SiHCl* → SiCl* + H* on the Si-terminated tetragonal MoSi2(112) surface
functional: harmonic transition-state theory on RPBE//rev-vdW-DF2
remark: the barrier may be too low, as DFT didn't follow the whole path
log10(kf/s⁻¹) at 200 °C: 6.5
log10(kf/s⁻¹) at 300 °C: 7.6
log10(kf/s⁻¹) at 400 °C: 8.4

Ru substituting for one Si atom in the outermost atomic layer of Si-terminated NbSi2(10-12), Ru relaxes off the site
functional: rev-vdW-DF2
Ru z-coordinate relative to the top atoms of the clean slab (positive towards vacuum): 0.09 angstrom
displacement Δr of Ru from its nominal lattice site: 1.18 angstrom
d_min(Ru–Si): 2.31 angstrom
d_min(Ru–Nb): 2.50 angstrom
Bader charge on Ru: -0.96 e
max. host atom displacement: 0.27 angstrom

polar o-phase (Pca21) ZrO2 (010) film with 3 layers of metal ions and vacuum on both sides, polar axis c, bare
functional: one-shot HSE06 on r2SCAN+rVV10 orbitals and geometries
remark: not checked against measurements; it may have no barrier to the lower form; only metastable
surface energy (mean of both faces): 2.01 J m⁻²
relative energy with the bulk monoclinic (P21/c) phase set to zero: 1183.8 meV per cation

bare m-HfO2(-111) surface, recoil ejection of Hf from the surface, kick along the outward normal to the Hf atom, which has 6 Hf-O bonds to the surface and lies 0.91 Å below the highest atom, 1.31 nm² cell at 0 K
functional: r2SCAN molecular dynamics
remark: not checked against measurements; may be off, as the trajectory didn't conserve energy well; it probably has to squeeze past another atom; from the kinematics of one elastic head-on hit from behind, so not a sputtering threshold
incident He ion energy Ei at which T_max reaches the recoil threshold: 197 eV
incident Ne ion energy Ei at which T_max reaches the recoil threshold: 46.2 eV
incident Ar ion energy Ei at which T_max reaches the recoil threshold: 28.2 eV
incident Kr ion energy Ei at which T_max reaches the recoil threshold: 19.4 eV
incident Xe ion energy Ei at which T_max reaches the recoil threshold: 17.3 eV
minimum incident electron energy to transfer the threshold recoil energy: 779 keV

bare Ir(111), surface Ir atom (bonded to 9 Ir, and to Cr of the adsorbate; level with the adsorbate-free surface's top heavy atom; one of 2 alike) beside reacted Cr(CO)6 (split into C4CrO4 (on Ir) and 2 × CO (on Ir)), coverage 0.98 per nm²
functional: PBEsol ΔSCF on r2SCAN+rVV10 geometries
remark: its lab check passed, but had no case like this; other products may be lower
Ir 4f7/2 core-electron binding energy (CEBE) from EF on a scale anchored to one measured line: 60.41 eV
binding energy offset of the iridium 4f7/2 photoemission peak from the substrate's own peak: -0.40 eV

wurtzite ZnO with Ca on 8.33% of the cation sites, stress-free, one quasi-random Zn44Ca4O48 cell, lowest unconstrained path found for polarization reversal in 48 formula units
functional: DFT-PBEsol
remark: not checked against measurements
transition-state energy for polarization switching, relative to the initial polar state: 50.9 meV per formula unit

bare Cu(111) slab, reaction [C5H4N]* + Hf(NMe2)4 → NMe2* + [C5H4N]Hf(NMe2)3* (Hf(NMe2)4 = tetrakis(dimethylamido)hafnium) at a full inhibitor layer of pyridine (bound by pyridine → C5H4N* + ½ H2; 4.7 per nm²), 1.48 nm² cell, gas at 10 Pa
functional: transition-state theory on optB88-vdW//r2SCAN+rVV10
remark: not checked against measurements; a surface atom is drawn up, over an unknown barrier; from a constrained structure, not a true saddle; the final products' energy is unknown; with estimated vibrations
log10 of the net turnover frequency in s⁻¹ at 150 °C, neglecting competing reactions: -26.4
log10 of the net turnover frequency in s⁻¹ at 250 °C, neglecting competing reactions: -22.4
log10 of the net turnover frequency in s⁻¹ at 350 °C, neglecting competing reactions: -19.6

W at the Σ11 (113)[1-10] symmetric tilt grain boundary in fcc Rh, substituting for Rh, 1.19 solute atoms per nm²
functional: DFT-r2SCAN
remark: the solute's site lies off the boundary plane
closest W-Rh approach: 2.62 angstrom
Bader charge of the W solute: 1.18 e
extra boundary-normal displacement of the grains compared with the clean boundary (positive = expansion): 0.01 angstrom

interstitial H in a non-crystalline In-Ga-Zn mixed oxide (In:Ga:Zn = 2:3:1 by moles of metal), charge -1, as a hydroxyl whose O is bonded to In at 2.21 Å, In at 2.30 Å, with the next O 2.7 Å from H
functional: DFT-r2SCAN
remark: a learned potential made the glass; this method's wavenumbers just missed their lab check
harmonic O–H stretch wavenumber: 3689 cm⁻¹
R_O-H: 0.970 angstrom
Bader charge of H: 0.56 e

amorphous In-Ga-Zn oxide (In:Ga:Zn = 3:1:2), O atom (bonded to 3 In and 1 Zn at 2.01 to 2.34 Å), defect-free, quenched sample 1
functional: DFT-r2SCAN
remark: such values missed their lab check; a learned potential made the glass
nuclear quadrupole coupling constant C_Q of ¹⁷O: 3.00 MHz
asymmetry parameter of the nuclear quadrupole interaction: 0.84

SiO2 on Si(001) (model 2), Si atom (bonded to 1 H at 1.55 Å, 1 O at 1.73 Å and 3 Si at 2.40 to 2.52 Å; bonded to the added H; 2.0 Å into the Si from the interface) at interstitial H (charge -1; 2.5 Å into the Si from the interface) in a stack
functional: HSE06 ΔSCF
remark: atoms' shifts narrowly missed their lab check; one small model of the interface; the frozen core made Si's shifts 12% too large in test molecules
Si 2p CLS vs. the average BE inside defect-free Si: 0.35 eV

free-standing (100) slab of nonpolar orthorhombic (Pbcn) Hf0.5Zr0.5O2 with 6 cation layers, indexed on a 4.9 × 5.7 × 5.2 Å cell, Hf and Zr in alternate planes, at -1.5% biaxial strain, bare
functional: one-shot HSE06 on r2SCAN+rVV10 orbitals and geometries
remark: not checked against measurements; it may have no barrier to the lower form; only metastable
surface energy (mean of both faces, relative to the equally strained crystal): 2.05 J m⁻²
total energy referenced to the zero-strain bulk monoclinic phase (space group P21/c): 709.8 meV per cation